Relaxed structures from a DFT study of these cases:
- Ti on Si's site with added H near the interface of Si4O5N2 on Si(001)
- Ti on Si's site near the interface of Si4O5N2 on Si(001)

They can include metastable forms and reference structures, such as a clean host or a free molecule. Learned potentials proposed many of the starting structures, and made any amorphous part.

A periodic cell (H7N22O54Si153Ti, charge -2, net moment 1 μB), relaxed in r2SCAN:
237
Lattice="11.5491 0 0 0 11.5491 0 -0.5436 -0.5228 28.8671" pbc="T T T"
O 10.91 7.29 0.161
O 0.401 11.334 0.262
O 3.299 11.311 0.292
Si 10.307 11.412 0.491
Si 9.295 3.833 0.564
O 5.141 6.016 0.574
Si 4.564 7.526 0.637
Si 4.939 11.245 0.62
Si 2.197 3.555 0.655
Si 5.197 3.275 0.828
Si 9.465 7.445 1.009
Si 2.268 7.582 1.007
Si 1.844 11.341 1.099
Si 9.555 1.776 1.794
O 5.558 8.071 1.805
Si 5.466 5.23 2.026
Si 1.785 5.519 2.01
Si 9.546 9.581 1.954
Si 5.477 1.443 2.121
Si 1.831 1.815 2.212
Si 9.37 5.506 2.218
Si 5.53 9.657 2.275
Si 1.814 9.419 2.368
Si 7.574 1.71 3.236
Si 11.349 1.844 3.391
Si 7.378 5.6 3.401
Si 11.396 5.555 3.412
Si 7.609 9.645 3.379
Si 3.642 5.552 3.491
Si 11.334 9.449 3.505
Si 3.688 1.714 3.615
Si 3.685 9.556 3.728
Si 7.469 3.635 4.705
Si 7.488 7.601 4.695
Si 7.573 -0.07 4.804
Si 11.369 3.692 4.832
Si 11.343 7.491 4.804
Si 11.356 11.441 4.776
Si 3.684 3.676 4.899
Si 3.685 7.504 4.867
Si 3.635 11.439 5.041
Si 9.393 3.687 6.11
Si 9.393 7.522 6.124
Si 9.464 -0.112 6.18
Si 1.73 3.675 6.219
Si 5.628 3.669 6.2
Si 1.722 7.526 6.181
Si 5.629 7.549 6.176
Si 1.66 11.426 6.248
Si 5.649 11.422 6.215
Si 9.44 1.804 7.536
Si 5.627 5.615 7.539
Si 9.396 5.596 7.492
Si 1.696 9.464 7.529
Si 5.602 9.476 7.542
Si 9.424 9.47 7.49
Si 1.712 1.778 7.602
Si 5.613 1.769 7.582
Si 1.727 5.615 7.564
Si 3.668 1.754 8.915
Si 7.534 1.776 8.919
Si 11.339 1.783 8.933
Si 3.68 5.63 8.908
Si 7.527 5.616 8.917
Si 11.313 5.595 8.879
Si 3.636 9.487 8.868
Si 7.525 9.487 8.899
Si 11.331 9.47 8.883
Si 11.318 7.539 10.209
Si 3.626 7.584 10.25
Si 7.516 7.56 10.249
Si 3.643 -0.168 10.274
Si 11.341 -0.157 10.272
Si 7.521 -0.14 10.287
Si -0.181 3.69 10.29
Si 3.672 3.679 10.264
Si 7.506 3.689 10.274
Si 1.717 -0.167 11.637
Si 5.573 -0.124 11.624
Si 9.428 3.638 11.614
Si 1.763 3.658 11.65
Si 5.583 3.711 11.64
Si 1.664 7.54 11.58
Si 9.437 7.592 11.613
Si 5.577 7.663 11.576
Si 9.441 -0.172 11.672
Si 9.464 5.607 12.847
Si 5.511 5.728 12.867
Si 9.441 1.744 13.046
Si 5.552 1.775 13.016
Si 1.74 5.61 12.955
Si 1.749 9.446 12.969
Si 5.677 9.552 13.017
Si 1.75 1.738 13.056
Si 9.435 9.474 13.081
Si 7.499 5.766 14.058
Si -0.223 5.426 14.254
Si 3.663 5.777 14.347
Si -0.185 1.679 14.436
Si 7.48 1.715 14.374
Si -0.149 9.394 14.367
H 2.496 10.684 14.383
Si 3.674 1.864 14.456
Ti 3.662 9.431 14.527
Si 7.547 9.623 14.513
Si 7.332 3.838 15.3
Si -0.12 7.352 15.534
Si 7.504 7.545 15.603
Si 3.597 3.866 15.739
Si -0.154 -0.272 15.807
Si -0.27 3.582 15.834
Si 3.769 -0.019 15.854
Si 7.62 -0.014 16.061
Si 3.708 7.452 16.092
Si 9.072 3.849 16.764
Si 5.635 4.418 16.814
Si 9.479 7.081 16.766
Si 1.761 0.228 17.037
Si 5.785 6.75 16.988
Si 1.642 6.819 16.994
H 1.584 1.714 17.106
Si 1.672 4.347 17.083
Si 5.575 0.018 17.336
N 9.297 5.423 17.422
Si 9.699 -0.047 17.459
O 8.325 2.777 17.841
O 5.386 10.152 18.241
O 1.313 7.808 18.286
O 6.046 3.955 18.38
N 9.762 7.634 18.417
O 10.262 1.108 18.535
N 5.699 1.353 18.521
O 6.305 6.945 18.543
O 9.476 10.243 18.475
O 1.987 3.692 18.575
Si 6.923 2.618 18.665
Si 9.712 6.009 18.948
Si 1.856 -0.044 19.365
Si 9.39 8.939 19.42
O 11.145 5.456 19.477
O 3.412 8.677 19.557
Si 4.434 9.949 19.556
N 3.569 -0.095 19.66
Si 1.805 8.376 19.705
Si 4.559 1.322 19.836
Si 7.157 7.057 19.906
Si 10.874 1.319 20.037
N 1.051 1.487 19.993
N 7.807 8.666 20.032
Si 1.928 3.034 20.054
N 8.504 5.92 20.14
N 1.193 9.996 20.071
O 7.418 2.358 20.183
N 3.491 2.531 20.609
O 1.374 7.108 20.729
O 7.552 -0.297 20.834
Si 0.459 5.708 20.832
O 10.377 9.023 20.767
O 5.409 9.692 20.83
O 10.599 -0.005 20.924
O 10.149 2.5 20.896
O 1.334 4.299 20.997
H 6.174 6.834 20.968
Si 7.013 9.744 21.077
Si -0.102 10.197 21.181
Si 7.051 1.191 21.274
N 5.373 1.163 21.405
Si 9.026 5.637 21.739
N 10.757 5.863 22.043
H 2.899 0.53 22.122
Si 3.876 1.62 22.104
O 8.636 4.151 22.247
Si 9.264 2.665 22.266
O 8.017 1.639 22.496
O 8.113 6.683 22.578
O 7.317 9.266 22.615
O 0.532 10.375 22.681
Si 7.234 7.809 23.32
O 5.647 7.415 23.368
O 10.204 2.446 23.556
O 3.931 2.065 23.677
H 1.272 4.74 23.732
Si 10.963 6.156 23.726
O 10.799 7.743 24.073
Si 1.008 10.889 24.167
H 7.082 4.379 24.333
N 0.866 5.46 24.315
O 3.228 8.081 24.331
O 2.517 -0.073 24.382
O 9.656 5.53 24.476
O 0.063 0.554 24.648
Si 4.71 7.506 24.685
Si 3.577 1.04 24.93
Si 10.493 1.672 24.941
N 7.837 7.746 24.924
N 0.879 9.479 25.126
N 7.112 4.949 25.166
Si 8.386 6.084 25.323
Si 10.905 8.754 25.342
O 4.915 0.271 25.42
O 4.602 6.021 25.37
O 9.79 9.918 25.421
Si 2.199 8.499 25.538
O 9.207 0.925 25.587
N 5.378 8.618 25.813
O 10.997 2.792 25.977
Si 1.352 5.547 25.97
Si 7.058 8.83 26.034
N 7.272 10.552 26.014
O 3.024 1.942 26.153
Si 5.734 5.138 26.166
O 1.814 7.076 26.217
Si 8.899 11.019 26.233
O 2.481 4.467 26.39
O 2.963 9.386 26.638
Si 5.932 -0.085 26.653
O 10.878 7.915 26.719
N 5.097 3.666 26.787
N 8.868 6.156 26.947
Si 3.403 3.284 27.022
N 0.005 5.258 27.007
Si 4.453 9.099 27.167
O 6.493 1.294 27.293
Si -0.393 3.617 27.351
O 6.295 6.034 27.409
Si 10.457 6.511 27.429
O 7.449 8.381 27.551
O 9.227 11.012 27.821
Si 6.078 2.747 27.929
N 5.101 10.531 27.874
Si 7.625 6.795 27.954
O 0.736 2.835 28.185
O 4.36 7.871 28.194
O 9.892 3.594 28.319
O 7.439 3.445 28.45
H 1.205 7.312 28.52
N 3.193 2.986 28.728

A periodic cell (H7N22O54Si153Ti, charge -1, net moment 2 μB), relaxed in r2SCAN:
237
Lattice="11.5491 0 0 0 11.5491 0 -0.5436 -0.5228 28.8671" pbc="T T T"
O 10.914 7.297 0.164
O 0.397 11.349 0.287
O 3.305 11.321 0.309
Si 10.303 11.417 0.493
Si 9.3 3.842 0.565
O 5.14 6.024 0.579
Si 4.568 7.536 0.643
Si 4.947 11.251 0.619
Si 2.199 3.559 0.651
Si 5.2 3.282 0.825
Si 9.469 7.451 1.004
Si 2.27 7.593 1.006
Si 1.848 11.351 1.108
Si 9.561 1.787 1.801
O 5.553 8.072 1.825
Si 5.467 5.24 2.027
Si 1.79 5.529 2.009
Si 9.551 9.583 1.957
Si 5.484 1.453 2.128
Si 1.839 1.824 2.22
Si 9.375 5.516 2.221
Si 5.532 9.662 2.279
Si 1.817 9.426 2.371
Si 7.581 1.72 3.252
Si 11.356 1.856 3.396
Si 7.382 5.611 3.401
Si 11.403 5.563 3.413
Si 7.612 9.655 3.383
Si 3.644 5.562 3.494
Si 11.339 9.458 3.507
Si 3.694 1.723 3.623
Si 3.687 9.568 3.733
Si 7.485 3.654 4.711
Si 7.491 7.611 4.694
Si 7.578 -0.063 4.811
Si 11.382 3.703 4.834
Si 11.352 7.5 4.801
Si 11.361 11.451 4.775
Si 3.692 3.688 4.902
Si 3.693 7.514 4.865
Si 3.637 11.449 5.046
Si 9.411 3.708 6.115
Si 9.401 7.534 6.12
Si 1.662 -0.109 6.25
Si 9.474 -0.099 6.182
Si 1.74 3.688 6.223
Si 5.637 3.677 6.199
Si 1.73 7.536 6.179
Si 5.635 7.558 6.176
Si 5.653 11.432 6.217
Si 9.438 1.823 7.532
Si 5.645 5.626 7.54
Si 9.424 5.618 7.504
Si 1.702 9.477 7.528
Si 5.612 9.484 7.544
Si 9.435 9.48 7.492
Si 1.714 1.792 7.604
Si 5.616 1.779 7.583
Si 1.742 5.63 7.57
Si 3.67 1.769 8.915
Si 7.535 1.781 8.921
Si 11.334 1.82 8.924
Si 3.695 5.641 8.91
Si 7.549 5.612 8.91
Si 11.345 5.638 8.908
Si 3.642 9.502 8.864
Si 7.535 9.49 8.898
Si 11.343 9.489 8.887
Si 11.31 -0.123 10.246
Si 3.678 7.603 10.248
Si 7.558 7.551 10.228
Si 3.644 -0.155 10.268
Si 7.51 -0.137 10.286
Si -0.179 3.716 10.295
Si 3.681 3.691 10.266
Si 7.511 3.691 10.275
Si -0.177 7.589 10.261
Si 1.686 -0.091 11.589
Si 5.565 -0.136 11.63
Si 9.429 3.646 11.616
Si 1.769 3.696 11.649
Si 5.589 3.705 11.646
Si 1.755 7.572 11.638
Si 9.458 7.597 11.62
Si 5.635 7.652 11.558
Si 9.426 -0.165 11.67
Si 9.47 5.611 12.851
Si 5.522 5.726 12.863
Si 9.432 1.749 13.042
Si 5.546 1.764 13.018
Si 1.763 5.626 12.99
Si 5.665 9.519 12.992
Si 1.63 9.561 12.963
Si 1.739 1.777 13.053
Si 9.396 9.478 13.078
Si 7.505 5.765 14.059
H 2.391 10.485 14.087
Si -0.22 5.433 14.258
Si -0.197 1.689 14.429
Si 7.474 1.706 14.372
Si 3.69 5.77 14.365
Si -0.222 9.407 14.394
Si 3.663 1.848 14.456
Ti 3.693 9.355 14.519
Si 7.515 9.611 14.503
Si 7.329 3.831 15.29
Si -0.125 7.353 15.542
Si 7.496 7.538 15.608
Si 3.596 3.851 15.736
Si -0.184 -0.253 15.813
Si 3.744 -0.043 15.843
Si -0.275 3.583 15.833
Si 7.601 -0.028 16.055
Si 3.708 7.433 16.115
Si 9.063 3.841 16.76
Si 5.633 4.399 16.809
Si 9.47 7.072 16.773
Si 1.743 0.22 17.03
Si 5.782 6.728 16.998
Si 1.637 6.81 17.001
H 1.557 1.707 17.082
Si 1.668 4.337 17.083
Si 5.557 -0.013 17.324
N 9.291 5.412 17.423
Si 9.674 -0.049 17.471
O 8.314 2.753 17.816
O 5.368 10.127 18.228
O 1.303 7.794 18.291
O 6.042 3.929 18.371
N 9.759 7.622 18.419
O 10.242 1.101 18.541
N 5.682 1.33 18.497
O 6.309 6.918 18.547
O 9.468 10.228 18.47
Si 6.915 2.589 18.648
O 1.983 3.675 18.567
Si 9.708 5.997 18.952
Si 1.844 -0.058 19.364
Si 9.383 8.927 19.423
O 11.142 5.444 19.476
N 3.558 -0.111 19.647
O 3.403 8.66 19.556
Si 4.424 9.932 19.552
Si 1.796 8.362 19.71
Si 4.549 1.306 19.825
Si 7.154 7.041 19.914
Si 10.865 1.31 20.042
N 1.042 1.474 19.985
Si 1.923 3.02 20.05
N 7.801 8.651 20.031
N 8.503 5.907 20.145
N 1.184 9.984 20.07
O 7.417 2.327 20.16
N 3.486 2.515 20.599
O 1.368 7.095 20.732
O 7.551 -0.312 20.827
Si 0.455 5.694 20.834
O 10.37 9.014 20.769
O 5.403 9.682 20.822
O 10.591 -0.015 20.924
O 10.144 2.493 20.899
O 1.33 4.285 20.992
H 6.169 6.82 20.974
Si 7.007 9.731 21.074
Si -0.109 10.188 21.185
Si 7.049 1.175 21.264
N 5.37 1.149 21.389
Si 9.024 5.627 21.745
N 10.755 5.851 22.047
H 2.9 0.519 22.12
Si 3.877 1.61 22.097
Si 9.256 2.658 22.268
O 8.626 4.143 22.251
O 8.01 1.629 22.487
O 8.113 6.678 22.583
O 7.311 9.259 22.613
O 0.529 10.372 22.682
Si 7.234 7.805 23.322
O 5.646 7.41 23.375
O 10.196 2.443 23.56
O 3.936 2.058 23.669
H 1.276 4.743 23.735
Si 10.965 6.156 23.727
O 10.8 7.743 24.072
Si 1.008 10.889 24.167
H 7.077 4.385 24.335
N 0.868 5.462 24.318
O 3.229 8.086 24.338
O 2.517 -0.073 24.385
O 9.659 5.53 24.482
O 0.063 0.554 24.648
Si 4.709 7.508 24.689
Si 3.579 1.041 24.926
Si 10.493 1.672 24.942
N 7.838 7.747 24.927
N 0.879 9.482 25.13
N 7.112 4.951 25.172
Si 8.388 6.085 25.324
Si 10.906 8.755 25.341
O 4.917 0.274 25.423
O 4.6 6.026 25.381
O 9.791 9.918 25.425
Si 2.199 8.502 25.543
O 9.208 0.928 25.595
N 5.379 8.621 25.818
O 10.999 2.792 25.98
Si 1.354 5.551 25.971
Si 7.06 8.832 26.034
N 7.274 10.555 26.019
O 3.03 1.945 26.151
Si 5.735 5.143 26.17
O 1.816 7.079 26.224
Si 8.902 11.02 26.234
O 2.481 4.47 26.399
O 2.962 9.387 26.649
Si 5.936 -0.079 26.653
O 10.878 7.917 26.72
N 5.1 3.67 26.793
Si 3.405 3.286 27.019
N 0.008 5.26 27.012
N 8.869 6.157 26.951
Si 4.455 9.105 27.168
O 6.496 1.298 27.301
Si -0.392 3.62 27.35
O 6.294 6.035 27.419
Si 10.459 6.514 27.428
O 7.451 8.385 27.554
O 9.228 11.014 27.826
Si 6.082 2.752 27.927
N 5.104 10.54 27.878
Si 7.625 6.799 27.952
O 0.73 2.832 28.193
O 4.373 7.887 28.21
O 9.896 3.601 28.325
O 7.438 3.449 28.467
H 1.207 7.32 28.52
N 3.194 2.988 28.732

A periodic cell (H7N22O54Si153Ti, charge +1), relaxed in r2SCAN:
237
Lattice="11.5491 0 0 0 11.5491 0 -0.5436 -0.5228 28.8671" pbc="T T T"
O 10.909 7.291 0.164
O 0.391 11.349 0.297
O 3.3 11.324 0.321
Si 10.296 11.419 0.489
Si 9.292 3.844 0.562
O 5.145 6.022 0.587
Si 4.567 7.533 0.646
Si 4.942 11.25 0.617
Si 2.191 3.558 0.654
Si 5.192 3.281 0.821
Si 9.462 7.446 0.996
Si 2.266 7.586 1.001
Si 1.841 11.349 1.113
Si 9.554 1.787 1.803
O 5.538 8.065 1.845
Si 9.544 9.578 1.948
Si 5.465 5.234 2.029
Si 1.785 5.527 2.013
Si 5.478 1.453 2.129
Si 1.831 1.824 2.227
Si 9.371 5.515 2.222
Si 5.525 9.66 2.279
Si 1.812 9.418 2.368
Si 7.575 1.714 3.252
Si 11.345 1.854 3.402
Si 7.381 5.603 3.406
Si 11.396 5.557 3.416
Si 7.609 9.649 3.376
Si 3.64 5.559 3.495
Si 11.33 9.451 3.5
Si 3.69 1.719 3.624
Si 3.679 9.564 3.731
Si 7.481 3.646 4.716
Si 7.487 7.608 4.691
Si 7.572 -0.073 4.808
Si 11.37 3.7 4.845
Si 11.345 7.496 4.799
Si 11.354 11.441 4.772
Si 3.688 3.684 4.903
Si 3.688 7.51 4.863
Si 3.63 11.443 5.045
Si 9.399 3.691 6.136
Si 9.395 7.529 6.12
Si 9.466 -0.111 6.18
Si 1.736 3.676 6.224
Si 5.632 3.667 6.202
Si 1.725 7.53 6.174
Si 5.63 7.552 6.172
Si 1.655 11.429 6.245
Si 5.647 11.42 6.212
Si 9.438 1.794 7.549
Si 5.638 5.623 7.538
Si 9.404 5.618 7.51
Si 1.697 9.466 7.525
Si 5.605 9.473 7.542
Si 9.432 9.471 7.496
Si 1.708 1.776 7.601
Si 5.617 1.763 7.58
Si 1.731 5.625 7.563
Si 3.669 1.741 8.899
Si 7.526 1.756 8.929
Si 11.342 1.781 8.936
Si 3.686 5.609 8.903
Si 7.527 5.607 8.927
Si 11.334 5.608 8.899
Si 3.636 9.501 8.866
Si 7.525 9.501 8.899
Si 11.345 9.496 8.891
Si 3.673 3.658 10.245
Si 3.641 7.582 10.23
Si 7.578 7.569 10.235
Si 11.303 7.571 10.222
Si 3.649 -0.164 10.277
Si 7.518 -0.154 10.315
Si 11.347 -0.148 10.294
Si 7.52 3.674 10.27
Si 11.353 3.689 10.284
Si 5.624 7.649 11.549
Si 1.736 -0.168 11.649
Si 5.558 -0.174 11.649
Si 1.76 3.63 11.613
Si 9.427 3.637 11.622
Si 5.585 3.652 11.609
Si 1.669 7.543 11.6
Si 9.443 -0.156 11.684
Si 9.451 7.608 11.663
Si 5.547 5.663 12.833
Si 1.721 5.554 12.948
Si 9.469 5.603 12.853
Si 5.568 1.742 13.026
Si 1.733 1.742 13.065
Si 9.439 1.756 13.061
Si 1.792 9.498 13.052
Si 9.427 9.508 13.097
Si 5.563 9.561 13.149
Ti 3.707 7.893 13.324
Si 7.508 5.787 14.066
Si -0.229 5.432 14.273
Si 3.676 5.542 14.333
Si 7.483 1.722 14.392
Si 3.671 1.827 14.43
Si -0.148 9.407 14.389
Si -0.191 1.696 14.451
Si 7.527 9.637 14.536
H 3.885 10.319 15.186
Si 7.33 3.854 15.298
Si -0.118 7.364 15.539
Si 7.521 7.563 15.613
Si -0.171 -0.254 15.812
Si 3.606 3.76 15.82
Si 3.735 7.497 15.846
Si 3.757 0.043 15.934
Si -0.269 3.597 15.851
Si 7.623 0.001 16.081
Si 9.069 3.864 16.77
Si 5.646 4.449 16.827
Si 9.49 7.093 16.784
Si 1.697 6.87 16.934
Si 5.771 6.8 16.963
Si 1.729 0.2 17.065
H 1.637 1.696 17.069
Si 1.676 4.373 17.106
Si 5.601 0.013 17.373
N 9.292 5.436 17.415
Si 9.696 -0.04 17.489
O 8.312 2.776 17.81
O 1.401 7.849 18.224
O 5.373 10.14 18.228
O 6.059 3.975 18.374
N 9.775 7.641 18.419
O 10.264 1.12 18.534
N 5.677 1.376 18.495
O 6.269 6.984 18.517
O 9.47 10.237 18.468
O 1.986 3.701 18.573
Si 6.921 2.625 18.663
Si 9.701 6.013 18.957
Si 1.851 -0.044 19.397
Si 9.385 8.94 19.434
O 11.135 5.447 19.46
N 3.569 -0.087 19.639
O 3.425 8.681 19.564
Si 4.435 9.954 19.572
Si 1.817 8.38 19.693
Si 4.549 1.337 19.842
Si 7.13 7.068 19.898
N 1.05 1.491 19.984
N 7.795 8.671 20.02
Si 10.872 1.324 20.052
Si 1.925 3.041 20.066
N 8.48 5.927 20.125
N 1.19 9.992 20.065
O 7.422 2.349 20.164
N 3.488 2.538 20.607
O 1.357 7.106 20.675
O 7.558 -0.289 20.819
Si 0.442 5.709 20.826
O 10.374 9.023 20.768
O 5.416 9.714 20.831
O 10.601 -0.011 20.911
O 10.147 2.504 20.9
H 6.134 6.837 20.943
O 1.321 4.303 20.988
Si 7.021 9.754 21.085
Si -0.102 10.192 21.193
Si 7.057 1.194 21.275
N 5.376 1.175 21.39
Si 9.009 5.65 21.737
N 10.744 5.879 22.03
H 2.909 0.533 22.115
Si 3.883 1.627 22.115
O 8.623 4.16 22.228
Si 9.262 2.68 22.276
O 8.017 1.648 22.491
O 8.091 6.702 22.556
O 7.327 9.279 22.615
O 0.541 10.376 22.678
Si 7.228 7.823 23.326
O 5.639 7.44 23.366
O 10.199 2.468 23.564
O 3.939 2.067 23.681
Si 10.956 6.168 23.723
H 1.222 4.702 23.752
O 10.798 7.752 24.073
Si 1.008 10.895 24.172
H 7.07 4.379 24.336
N 0.856 5.465 24.308
O 3.223 8.099 24.336
O 2.515 -0.065 24.38
O 9.64 5.538 24.456
O 0.055 0.561 24.629
Si 4.703 7.519 24.686
Si 3.575 1.042 24.937
Si 10.491 1.679 24.942
N 7.833 7.751 24.926
N 0.875 9.49 25.133
N 7.103 4.953 25.168
Si 8.379 6.086 25.32
Si 10.901 8.761 25.346
O 4.913 0.276 25.429
O 4.595 6.032 25.368
O 9.786 9.924 25.428
Si 2.194 8.506 25.545
O 9.205 0.934 25.59
N 5.376 8.623 25.822
O 11.004 2.791 25.983
Si 1.345 5.552 25.964
Si 7.057 8.836 26.038
N 7.27 10.559 26.023
O 3.02 1.944 26.16
Si 5.725 5.148 26.162
O 1.805 7.08 26.215
Si 8.898 11.028 26.232
O 2.471 4.471 26.394
Si 5.933 -0.076 26.657
O 10.873 7.92 26.723
O 2.955 9.382 26.66
N 5.09 3.675 26.793
N 8.864 6.155 26.945
Si 3.396 3.291 27.018
N 0.002 5.261 27.012
Si 4.452 9.105 27.171
O 6.493 1.302 27.306
Si -0.398 3.622 27.351
O 6.284 6.037 27.414
Si 10.453 6.514 27.424
O 7.45 8.385 27.557
O 9.224 11.027 27.827
Si 6.075 2.757 27.922
Si 7.617 6.797 27.944
N 5.099 10.542 27.883
O 0.715 2.833 28.205
O 4.378 7.895 28.225
O 9.885 3.6 28.323
O 7.423 3.456 28.479
H 1.199 7.312 28.516
N 3.185 2.993 28.735

A periodic cell (H7N22O54Si153Ti, net moment 1 μB), relaxed in r2SCAN:
237
Lattice="11.5491 0 0 0 11.5491 0 -0.5436 -0.5228 28.8671" pbc="T T T"
O 10.912 7.295 0.166
O 3.303 11.325 0.315
O 0.395 11.352 0.294
Si 10.3 11.419 0.493
Si 2.198 3.559 0.648
Si 9.298 3.845 0.565
O 5.141 6.026 0.583
Si 4.569 7.538 0.645
Si 4.945 11.252 0.617
Si 5.198 3.283 0.822
Si 9.466 7.45 1.003
Si 2.269 7.594 1.005
Si 1.846 11.354 1.112
Si 9.558 1.79 1.804
O 5.548 8.072 1.834
Si 5.467 5.24 2.028
Si 1.791 5.531 2.009
Si 9.549 9.583 1.955
Si 5.483 1.456 2.128
Si 1.836 1.829 2.224
Si 9.374 5.518 2.224
Si 5.529 9.665 2.279
Si 1.815 9.426 2.372
Si 7.578 1.722 3.253
Si 11.351 1.862 3.4
Si 7.381 5.612 3.406
Si 11.403 5.565 3.415
Si 7.611 9.656 3.382
Si 3.645 5.564 3.496
Si 11.335 9.46 3.507
Si 3.694 1.726 3.623
Si 3.685 9.57 3.733
Si 7.482 3.654 4.717
Si 7.49 7.614 4.696
Si 7.575 -0.061 4.81
Si 11.378 3.709 4.843
Si 11.351 7.502 4.803
Si 11.359 11.454 4.774
Si 3.693 3.69 4.904
Si 3.693 7.516 4.866
Si 3.636 11.452 5.046
Si 9.404 3.718 6.126
Si 9.4 7.535 6.123
Si 1.661 -0.109 6.248
Si 9.47 -0.096 6.181
Si 1.742 3.689 6.226
Si 5.635 3.676 6.208
Si 1.73 7.538 6.179
Si 5.634 7.559 6.179
Si 5.651 11.431 6.217
Si 9.441 1.823 7.533
Si 5.643 5.629 7.546
Si 9.408 5.628 7.522
Si 1.705 9.48 7.527
Si 5.61 9.487 7.547
Si 9.439 9.485 7.491
Si 1.715 1.789 7.604
Si 5.613 1.77 7.591
Si 1.737 5.632 7.569
Si 3.665 1.765 8.925
Si 7.537 1.795 8.92
Si 11.339 1.82 8.925
Si 3.691 5.644 8.907
Si 7.53 5.637 8.939
Si 11.339 5.636 8.906
Si 3.642 9.486 8.87
Si 7.538 9.483 8.895
Si 11.348 9.482 8.887
Si 11.323 -0.125 10.244
Si 3.658 -0.17 10.273
Si 7.593 -0.136 10.265
Si -0.187 3.713 10.294
Si 3.673 3.692 10.256
Si 7.512 3.698 10.282
Si -0.19 7.582 10.254
Si 3.657 7.594 10.259
Si 7.529 7.583 10.275
Si 1.664 -0.185 11.634
Si 5.648 -0.154 11.573
Si 1.766 3.676 11.637
Si 5.576 3.718 11.633
Si 9.429 3.652 11.624
Si 1.722 7.575 11.627
Si 9.459 7.608 11.626
Si 5.589 7.713 11.604
Si 9.466 -0.165 11.7
Si 9.473 5.62 12.853
Si 5.532 5.744 12.853
Si 5.561 1.775 13.011
Si 1.742 5.616 12.965
Si 1.719 1.775 13.069
Si 9.439 1.76 13.053
Si 1.821 9.444 13.053
Si 5.578 9.543 13.137
Si 9.454 9.476 13.095
Ti 3.697 11.156 13.292
Si 7.506 5.778 14.056
Si -0.22 5.435 14.26
Si 3.682 5.776 14.312
Si 7.477 1.702 14.386
Si -0.122 9.411 14.381
Si -0.201 1.681 14.459
Si 3.655 1.926 14.505
Si 7.54 9.623 14.502
Si 7.326 3.843 15.28
Si -0.124 7.36 15.539
Si 7.509 7.551 15.605
H 3.654 8.815 15.642
Si -0.168 -0.269 15.822
Si 3.758 -0.115 15.788
Si -0.278 3.593 15.835
Si 3.6 3.921 15.763
Si 7.617 -0.035 16.064
Si 3.71 7.388 16.068
Si 9.061 3.847 16.756
Si 5.65 4.429 16.814
Si 9.477 7.078 16.781
Si 1.771 0.198 17.013
Si 1.629 6.821 17.003
Si 5.794 6.764 16.998
H 1.649 1.691 17.053
Si 1.654 4.35 17.096
Si 5.564 -0.037 17.305
N 9.288 5.416 17.419
Si 9.686 -0.055 17.478
O 8.305 2.746 17.788
O 5.347 10.105 18.199
O 1.307 7.82 18.276
O 6.045 3.929 18.361
N 9.765 7.622 18.421
O 10.246 1.105 18.534
N 5.664 1.324 18.457
O 6.303 6.936 18.547
O 9.47 10.224 18.47
Si 6.909 2.576 18.625
O 1.982 3.676 18.562
Si 9.706 5.995 18.955
Si 1.848 -0.061 19.36
Si 9.388 8.925 19.431
O 11.143 5.44 19.468
O 3.402 8.655 19.549
Si 4.423 9.926 19.546
N 3.561 -0.116 19.631
Si 1.795 8.365 19.711
Si 4.546 1.303 19.81
Si 7.153 7.041 19.92
Si 10.866 1.311 20.04
N 1.044 1.471 19.967
Si 1.924 3.018 20.048
N 7.805 8.649 20.031
O 7.417 2.307 20.13
N 8.499 5.905 20.141
N 1.184 9.987 20.065
N 3.487 2.51 20.586
O 1.365 7.091 20.715
O 7.556 -0.317 20.816
Si 0.451 5.69 20.832
O 10.377 9.014 20.77
O 5.409 9.682 20.806
O 10.592 -0.014 20.917
O 10.148 2.496 20.894
O 1.329 4.281 20.984
H 6.161 6.817 20.971
Si 7.011 9.729 21.075
Si -0.106 10.191 21.188
Si 7.054 1.169 21.251
N 5.373 1.146 21.366
Si 9.022 5.629 21.747
N 10.754 5.853 22.043
H 2.907 0.511 22.105
Si 3.883 1.603 22.088
O 8.625 4.142 22.242
Si 9.259 2.66 22.266
O 8.01 1.632 22.47
O 8.108 6.684 22.572
O 7.309 9.261 22.612
O 0.535 10.376 22.679
Si 7.231 7.806 23.324
O 5.644 7.413 23.372
O 10.194 2.441 23.557
O 3.946 2.051 23.657
H 1.258 4.721 23.747
Si 10.964 6.156 23.728
O 10.802 7.742 24.074
Si 1.01 10.891 24.169
H 7.078 4.376 24.341
N 0.866 5.459 24.317
O 3.228 8.089 24.337
O 2.519 -0.071 24.377
O 9.652 5.529 24.472
O 0.064 0.557 24.645
Si 4.707 7.509 24.689
Si 3.582 1.04 24.922
Si 10.492 1.672 24.943
N 7.837 7.746 24.927
N 0.879 9.483 25.129
N 7.11 4.951 25.172
Si 8.386 6.083 25.324
Si 10.906 8.755 25.343
O 4.919 0.274 25.422
O 4.598 6.026 25.379
O 9.79 9.918 25.426
Si 2.198 8.503 25.543
O 9.209 0.928 25.595
N 5.379 8.621 25.819
O 10.997 2.795 25.978
Si 1.353 5.551 25.971
Si 7.06 8.832 26.035
N 7.274 10.555 26.02
O 3.03 1.949 26.141
Si 5.733 5.144 26.168
O 1.813 7.08 26.221
Si 8.901 11.02 26.235
O 2.479 4.471 26.399
Si 5.936 -0.078 26.653
O 10.878 7.918 26.723
O 2.961 9.385 26.652
N 5.098 3.671 26.792
N 8.869 6.155 26.95
Si 3.404 3.287 27.015
N 0.007 5.261 27.014
Si 4.455 9.105 27.168
O 6.497 1.299 27.303
Si -0.394 3.621 27.349
O 6.292 6.035 27.419
Si 10.458 6.514 27.428
O 7.452 8.384 27.555
O 9.227 11.017 27.828
Si 6.082 2.754 27.925
Si 7.624 6.798 27.949
N 5.102 10.542 27.878
O 0.726 2.831 28.194
O 4.377 7.892 28.216
O 9.896 3.601 28.329
O 7.435 3.452 28.47
H 1.205 7.322 28.519
N 3.193 2.987 28.73
